[optB86b-vdW] Sc₂Mn₃Al (space group R3̄m): density of states within about 0.4 eV of the Fermi level = 0.985 states/eV per atom
[SevenNet-l3i5 (machine-learned potential)] HfTi₂C₂N (space group I4mm): volume = 11.0 Å³ per atom
[GGA-PBEsol] NbVP₈ (space group C2): density of states within about 0.4 eV of the Fermi level = 0.426 states/eV per atom, energy of mixing from VP4 and NbP4 in the C2/c structure = 14.79 meV/atom
[r2SCAN+D3(BJ)] Y₆Si₂CI₆ (space group C2/m) (remark: doubtful): mean electron mass = 0.43 electron masses
[HSE] Ba2AuCu (space group Fm-3m): calculated band gap = 0.00 eV
[HLE17] Mg₂SiO₄ (space group Fddd), (010) face, 11.6 Å thick: ionization potential = 8.93 eV
[r²SCAN] Fe₃SnGe (space group R3̄m), (101̄1) face, 12.7 Å thick (remark: doubtful): surface energy = 1.21 J/m²
[PET-MAD-S 1.6 (machine-learned potential)] Ag₂SnSb (space group P2₁/m), neutral antisite Sn on the Ag sublattice (site 1 of 2), pure-element reservoirs, 32-atom supercell: defect formation energy = 0.40 eV
[r²SCAN] Si₃C (space group P6̄m2): volume = 15.2 Å³ per atom
[r²SCAN] TaNb₂W₂Mo (space group Cmmm), (100) face, 9.6 Å thick: calculated band gap = 0.00 eV
[r²SCAN] Ca₆Si₂O (space group P2₁/c), Hf-for-Ca substitution (site 1 of 3), substituted fraction x = 1/24: substitution energy = 1.78 eV
[r²SCAN] Hf₄RuRh₃ (space group I4/mmm): density of states within about 0.2 eV of the Fermi level = 0.752 states/eV per atom
[HSE] Co2NiCu (space group R3m), (11-20) surface, 3.7 Å film: density of states within about 0.2 eV of the Fermi level = 0.196 states/eV per atom, spin polarisation near the Fermi level = 26.69 %, largest spin moment on one atom = 2.240 μB
[GGA-PBEsol] Cs2BeO2 (space group C2/m), (010) surface, 5.9 Å film: surface energy = 0.12 J/m²
[optB88-vdW] SnSb₂Te₄ (space group R3̄m), Ti-for-Sb substitution, substituted fraction x = 1/8 (remark: doubtful: it includes the strain energy of another functional's geometry): substitution energy = -0.98 eV
[HSE] SrAu₂Zn₂ (space group I4/mmm): density of states within about 0.4 eV of the Fermi level = 0.361 states/eV per atom, shear modulus (Hill average) = 15.70 GPa, Young's modulus (Hill average) = 43.49 GPa, elastic constant C11 = 79.27 GPa, elastic constant C12 = 44.75 GPa, elastic constant C13 = 59.78 GPa
[r²SCAN] Sc5RuAu4 (space group P4/mmm), (101) surface, 12.9 Å film: surface energy = 1.65 J/m²
[HSE] Pd9Te16N2 (space group C2/m), close pair: density of states within about 0.4 eV of the Fermi level = 0.376 states/eV per atom
[LAK] CdMn₂Br₆ (space group P3̄1m), freestanding sheet, 1L: net moment = 1.11 μB per atom
[BEEF-vdW] Ti4GeN2 (space group Cmcm), Zr substituting for Ti (14-fold site), 1 in 24 (remark: doubtful: it includes the strain energy of another functional's geometry): substitution energy = 0.33 eV
[PBEsol+D3] Al5Se8 (space group F-43m), (001) surface, 10.4 Å film (remark: doubtful: the result may owe much to the strain of another method's geometry): work function = 5.66 eV
[r²SCAN] CaPb₄Te₂Se₃ (space group Cm): volume = 31.2 Å³ per atom
[B3LYP] InGa₂Sb₃ (space group Cc), Ti-for-Ga substitution (site 1 of 2), substituted fraction x = 1/12: calculated widest gap near the Fermi level = 0.544 eV, calculated gap between filled and empty levels = 0.544 eV, net spin moment of the cell = 1 μB, largest spin moment on one atom = 0.975 μB
[HSE] NbW (space group Amm2), (110) face, 8.3 Å thick: calculated band gap = 0.00 eV